Simulation summary

[MACE-MPA-0 (machine-learned potential)] tetragonal Y2ZrSb3 [I4/mmm, No. 139]: G_Hill = 39.56 GPa, E_VRH = 98.79 GPa, stiffness matrix element C11 = 114.5 GPa, stiffness matrix element C12 = 67.21 GPa, stiffness matrix element C13 = 14.72 GPa, stiffness matrix element C33 = 167.3 GPa
[HSE06] trigonal Ru5Co3 [P3m1, No. 156], Mo-on-Ru substitution (site 4 of 5), 5% Mo: density of states within about 0.4 eV of the Fermi energy = 0.545 states/eV per atom, spin polarisation of the electronic states near the Fermi level = -12.79 %, total spin magnetic moment of the cell = 30.41 μ_B, largest atomic spin magnetic moment = 2.362 μ_B